According to r²SCAN + spin-orbit coupling, electrons in Cu2SnTe3 in Imm2, orthorhombic (remark: The undoped crystal's own electrons and holes change the coefficient by 10 μV/K or more up to 10²⁰ per cm³ at 300 K, up to 10²⁰ at 600 K and up to 10²⁰ at 900 K, and the second set's often at heavier doping and lower temperature too. Those values hang on the overlap, and on giving electrons and holes the same relaxation time. r2SCAN can close a real gap. HSE06 gives these bands no gap) has a Seebeck coefficient at 300 K (doping 1e+18 per cm³) of 0 μV/K, a Seebeck coefficient at 300 K (doping 1e+19 per cm³) of -1 μV/K, a Seebeck coefficient at 300 K (doping 1e+20 per cm³) of -11 μV/K and a Seebeck coefficient at 300 K (doping 1e+21 per cm³) of -38 μV/K.
According to r²SCAN and r²SCAN+rVV10, LiOH in P4/nmm has a highest polar longitudinal frequency of 3839 cm-1.